With DFT-r2SCAN, we obtain for VCrGa (space group C2/m) an electrons per atom (filled shells, Ga 4p) of 2.5 and a band centre from the Fermi level (filled shells, Ga 4p) of -3.47 eV.
Calculations on TiPdCuGa (space group F-43m) with DFT-r2SCAN yield an electrons per atom (filled shells, Ga 4s) of 1.2, a band centre from the Fermi level (filled shells, Ga 4s) of -7.31 eV, an electrons per atom (filled shells, Ga 4p) of 2.8 and a band centre from the Fermi level (filled shells, Ga 4p) of -3.36 eV.